Computed values

At the AM05 level, K$_4$AgAuP$_2$ (potassium silver gold phosphide) (space group #12) shows a mean electron effective mass of 0.29 m_e.

According to DFT-PBEsol, LaAgF4 (space group R-3m) has a mean electron effective mass of 0.60 m_e.

At the SCAN level, In2AlGa5As8 (space group Cm) shows a mean electron effective mass of 0.03 m_e.

At the DFT (LDA) level, an ultrathin sheet of AgAlCl$_4$ (silver aluminum chloride) (space group #12) (1 layer) shows a mean electron effective mass of 0.42 m_e.

At the rev-vdW-DF2 level, an ultrathin sheet of 2H-WTe$_2$ (space group #194) (4 layers) shows a mean electron effective mass of 0.44 m_e.

At the PBEsol+D3(BJ) level, an ultrathin sheet of Bi$_2$Sb$_4$Se$_6$Te$_3$ (space group #12) (2 layers) shows a mean electron effective mass of 0.10 m_e.

According to DFT-PBE, Ti$_2$GeO$_6$ (space group #5) has a mean electron effective mass of 1.81 m_e.

At the PBE+D3(BJ) level, an ultrathin sheet of MoSeTe (space group #160) (2 layers) (remark: doubtful) shows a mean electron effective mass of 0.64 m_e.

At the DFT-r2SCAN level, SrPbO$_3$ (strontium lead oxide) (space group #74) shows a mean electron effective mass of 0.42 m_e.

According to DFT-PBEsol, Mg3ZnS2O2 (space group Cmmm) has a mean electron effective mass of 0.35 m_e.

At the DFT-PBEsol level, monoclinic Ba2SeSO6 (space group Pm) shows a mean electron effective mass of 0.89 m_e.

At the DFT-PBE level, Pb7S6Se (space group C2/m) (remark: doubtful) shows a mean electron effective mass of 0.15 m_e.

At the DFT (LDA) level, CdAlInTe4 (space group I-4) shows a mean electron effective mass of 0.12 m_e.

According to DFT-PBE, Al$_3$GaIn$_2$P$_3$N$_3$ (space group #8) has a mean electron effective mass of 0.15 m_e.

According to r2SCAN+D4, trigonal Ga4TeSeS2 (space group P3m1) has a mean electron effective mass of 0.20 m_e.

At the WC level, NaLi$_2$Sb (sodium lithium antimonide) (space group #186) shows a mean electron effective mass of 0.34 m_e.

According to PBE+D3(BJ), an ultrathin sheet of AsPTe$_3$ (space group #12) (3 layers) has a mean electron effective mass of 0.07 m_e.

According to DFT-PBEsol, In$_3$Al$_3$Ga$_2$As$_8$ (indium aluminum gallium arsenide) (space group #6) has a mean electron effective mass of 0.06 m_e.

At the DFT-PBE level, Cs4Sn3PbI12 (space group Pm) shows a mean electron effective mass of 0.57 m_e.

At the DFT-PBEsol level, Ti3SiC4 (space group P-43m) shows a mean electron effective mass of 0.76 m_e.

According to r2SCAN+rVV10, GaIn$_3$Se$_3$S (space group #6) has a mean electron effective mass of 0.13 m_e.

According to GLLB-SC, a sheet of WMoS3Se (space group Pm) (1 layer) has a mean electron effective mass of 0.45 m_e.

At the PBE+D3(BJ) level, an ultrathin sheet of HfZrSe$_4$ (hafnium zirconium selenide) (space group #11) (1 layer) (remark: doubtful) shows a mean electron effective mass of 0.35 m_e.

At the DFT-PBEsol level, Na$_3$OBr antiperovskite shows a mean electron effective mass of 0.29 m_e.